{"formula": "LaRhI(0001) slab", "sg": "P-3m1", "xc": "r²SCAN", "surface energy [J m⁻²]": 0.02}